DFT results

Compound; System; Theory; Remark; Work function after adsorption [eV]
bare CoSi2(111), ending in a Si-Co-Si trilayer; intact adsorbed SiH2(NEt2)2, coverage 0.91 per nm²; r2SCAN on r2SCAN+rVV10 geometries; "partly dissociated, with a bond stretched by over 18%; at best metastable, as a reacted form is lower"; 3.86
Ir(111), with a quarter layer of O in fcc hollows (2×2); intact adsorbed SiF2, coverage 0.98 per nm²; r2SCAN on r2SCAN+rVV10 geometries; a bond of the surface opens; 6.40
bare RuAl(110) surface; reacted NF3 (split into N (on Al and Ru) and 3 × F (on Al and Ru)), coverage 1.00 per nm²; r2SCAN on r2SCAN+rVV10 geometries; other products may be lower; 5.31
bare W(110); reacted MoO2Cl2 (split into ClMoO2 (on W) and Cl (on W)), coverage 0.88 per nm²; r2SCAN on r2SCAN+rVV10 geometries; other products may be lower; 4.81
uncovered (0001) face of ruthenium; intact adsorbed SiMe3(OH), coverage 0.99 per nm²; r2SCAN on r2SCAN+rVV10 geometries; -; 3.94
uncovered (110) face of molybdenum; adsorbed product of the step MoCl3* → MoCl2* + Cl* (earlier: MoCl5 dissociates at its bond to Cl, then the fragment gives Cl to the face), coverage 0.89 per nm²; r2SCAN on r2SCAN+rVV10 geometries; the product may have lower forms; 4.37
uncovered (111) face of aluminum; adsorbed atomic N, coverage 0.91 per nm²; r2SCAN on r2SCAN+rVV10 geometries; -; 4.19
bare TiN(100) surface; intact adsorbed HfCp(NMe2)3, coverage 0.86 per nm²; r2SCAN on r2SCAN+rVV10 geometries; -; 2.41
uncovered (111) face of rhodium; intact adsorbed C2H2, coverage 1.01 per nm²; r2SCAN on r2SCAN+rVV10 geometries; -; 4.81
bare Cu(111); intact adsorbed Me2NNH2, coverage 1.14 per nm²; r2SCAN on r2SCAN+rVV10 geometries; -; 3.17
pristine C54 TiSi2(001); reacted octafluorocyclobutane (split into F (on Ti), C4F5 (on Ti) and 2 × F (on Si and Ti)), coverage 0.64 per nm²; r2SCAN on r2SCAN+rVV10 geometries; "the thin slab distorts; the surface is metastable, as it has a lower form; other products may be lower"; 5.04